Simulation summary

We ran HSE06 on Sr₂CuO₂I in R3̄m, No. 166 ((0001) in-plane biaxial strain of -0.8%) and found that its average volume per atom is 23.8 Å^3/atom.
When Mo₆W₅Ru in Immm, No. 71 is calculated with PET-OMat-S (machine-learned potential), the formation energy from the elements is 0.05 eV atom⁻¹.
We ran PBEsol on WCu₃ in I4/mmm, No. 139 and found that its reflectance R at λ = 589 nm is 51.47 %, its index of refraction at 589 nm is 3.205, its extinction coefficient at 589 nm is 2.956, its index of refraction at 193 nm is 1.971 and its extinction coefficient at 193 nm is 1.783.
We ran mBEEF on SrMg2As2O8 in R-3 (remark: doubtful: it includes the strain energy of another functional's geometry) and found that its formation energy from the elements is -2.39 eV atom⁻¹.
We ran HSE06 on anatase TiO2 in I41/amd and found that its calculated band-gap energy is 3.72 eV. Experimentally, it has a band gap of 3.2 eV (anatase, bulk).
We ran GLLB-SC on Ge2SeTe in Pmn21 (+2.4% biaxial strain in the (010) plane) and found that its electron effective mass is 0.26 mₑ.
We ran PBEsol on Co₂PtGeSi₂ in P4/mmm, No. 123 and found that its volumetric mass density is 9.958 g/cm³, its mean nearest-neighbour distance is 2.426 angstrom, its unit-cell parameter a is 2.903 angstrom, its c-axis length is 8.743 angstrom and its Pt-site bond length averaged over the 8 nearest neighbours is 2.633 angstrom.
We ran rev-vdW-DF2 on FeNiCl₆ in P3̄1m, No. 162 and found that its magnetization M is 0.48 μB/atom.